Simulation summary

At the PBEsol ΔSCF on r2SCAN geometries level, the lithium-lithium pair (Li_{Ga}–Li_{i}) in β-gallium oxide (charge -1, on the Ga site with 6 O at 1.94 to 2.08 Å, atom: O with 2 Ga at 1.79 Å and 1 Li at 1.83 Å, 1.8 Å from the defect) (remark: such values missed their lab check) shows an O 1s XPS chemical shift vs. the equivalent site in the defect-free crystal of -1.21 eV and a ΔE_B(O 1s) relative to the perfect-crystal O site average of -1.10 eV.

According to r2SCAN ΔSCF on r2SCAN+rVV10 geometries, a C atom (bonded to H, O and 2 C) of intact adsorbed AlMe2(OiPr) on 4H-SiC(0001), with one OH on each top Si atom (coverage 1.02 per nm²) (remark: not checked against measurements; an idealized termination) has a C 1s BE shift from gas-phase DMAI (reference atom: C bonded to H, O and 2 C) of -0.69 eV, an initial-state part of the C 1s shift (relative to C bonded to H, O and 2 C in gaseous AlMe2(OiPr)) of 0.35 eV and a final-state shift ΔE_f of the C 1s level relative to C bonded to H, O and 2 C in gaseous Me2Al(O-i-Pr) of -1.04 eV.

According to r²SCAN, monoclinic Ni3Sn4 in C2/m (Ni3Sn4-type structure, axes b < c < a, β = 105°, in shear on (010) along [001], other stresses relaxed) has a normal strain ε_n across the shear plane at γ = 1.4% of 0.0 %, a normal strain ε_n across the shear plane at γ = 3.5% of 0.1 %, a normal strain ε_n across the shear plane at γ = 7% of 0.5 %, a normal strain ε_n across the shear plane at γ = 10.5% of 0.9 %, a normal strain ε_n across the shear plane at γ = 14% of 1.4 % and a normal strain ε_n across the shear plane at γ = 17.5% of 1.9 %.

According to binary-encounter-Bethe (BEB) theory on G0W0 levels//ωB97X-D3(BJ), gaseous In(NMe2) (name: (dimethylamido)indium) (remark: not checked against measurements) has a total electron-impact ionization cross section at 8 eV of 0.0728 Å², a total electron-impact ionization cross section at 10 eV of 0.836 Å², a total electron-impact ionization cross section at 12 eV of 1.64 Å², a total electron-impact ionization cross section at 15 eV of 3.17 Å², a total electron-impact ionization cross section at 20 eV of 6.02 Å² and a total electron-impact ionization cross section at 30 eV of 9.95 Å².

According to r²SCAN, Os replacing Zr at the I_2 fault, (0001) plane, in hexagonal zirconium in P6_3/mmc has a distance between osmium and its closest atom, for Os on the site nearest the fault plane of 2.724 angstrom, a nearest-neighbor distance of Os far from the fault of 2.684 angstrom and a relaxation volume Ω_rel in the bulk-like region distant from the fault of -10.5 Å^3.

At the dielectric-dependent r2SCAN hybrid on r2SCAN geometries level, P_Ge at the 90° Shockley partial in cubic germanium in Fd-3m (Burgers vector 1/6⟨112⟩, line along ⟨110⟩, glide plane (111), core structure: glide set, with the single-period reconstruction, one defect per 16.1 Å of line) (remark: the same calculation in r2SCAN missed its lab check in Si; an electronic state is unsure) shows a segregation energy from the bulk (charge state +1) to the dislocation core (charge state -1), Fermi level at mid-gap, sign chosen so that positive means attraction of 0.46 eV.

At the HSE06+D3(BJ)//r2SCAN+rVV10 level, a cluster of 2 Nb atoms on the bare monoclinic HfO2(-111) surface (lowest form found, unreacted with the surface) (remark: the same calculation in r2SCAN+rVV10 missed its lab check) shows an average energy per atom needed to remove all atoms of the cluster from the surface to vacuum as free atoms of 3.98 eV.

According to r2SCAN molecular dynamics, a recoiling Al atom in AlSb in F-43m (bonded to 4 Sb, 144-atom cell at 0 K, kicked about 3° off [111], 3° from pointing at a bonded neighbour, on a line that passes 0.1 Å from the Sb atom 2.7 Å ahead) has a peak kinetic energy of any non-PKA atom (6.91 eV recoil) of 2.9 eV, a peak kinetic energy of any non-PKA atom (8.29 eV recoil) of 3.6 eV, a peak kinetic energy of any non-PKA atom (9.95 eV recoil) of 4.4 eV, a peak kinetic energy of any non-PKA atom (11.9 eV recoil) of 5.4 eV, a peak kinetic energy of any non-PKA atom (13.1 eV recoil) of 6.0 eV and a peak kinetic energy of any non-PKA atom (14.3 eV recoil) of 6.6 eV.

According to RPBE//rev-vdW-DF2, RhCl(CO)2 adsorbed on Si-terminated MnP-type RhSi(011) (axes b < a < c) precovered with 3.8 N(CH3)2 per nm² (1.58 nm² cell) (remark: the same calculation in rev-vdW-DF2 missed its lab check on clean surfaces; it may split as it lands) has an adsorption energy relative to that on the clean surface (positive = destabilized) of 1.14 eV.

According to PBEsol, magnesium-doped tetragonal Hf0.75Zr0.25O2 (space group P42/nmc) with Mg on 3.12% of its cation sites and compensating vacancies on 1.56% of its O sites (stress-free, one quasi-random Hf23Zr8MgO63 cell) (remark: the same calculation in r2SCAN+rVV10 missed its lab check) has an energy relative to the polar orthorhombic Pca2_1 phase of 44.6 meV per formula unit.

At the DD-r2SCAN level, interstitial phosphorus (P_{i}) in rhombohedral lanthanum aluminate (in the lowest form on its migration path) (remark: rough, as the host's stress is far from linear; depends on the cell's size; a rival form or path lies close; not checked against measurements) shows a relaxation volume at charge -1, Fermi level at the top of the valence band of 30.2 Å^3 and a charge-state -1 relaxation volume, Fermi level pinned to the conduction band edge of 31.5 Å^3.

At the ωB97M-V/C-PCM//B3LYP-D4 level, Si-Si bond oxidation in an aqueous medium with ClO⁻ as the oxidant (silicon represented by a SiHF2-SiH3 cluster) (3 further explicit waters, etchant at 1 mol/L, an alternative to the lowest path found, multistep oxidation) (remark: this method missed its lab check; rough, as a constrained structure stands in for a saddle; only the oxidant's O transfer was searched, and its Cl transfer may be much faster) shows an overall free-energy barrier ΔG‡ (25 °C, largest climb from the reactants or any earlier minimum) of 50.9 kJ/mol.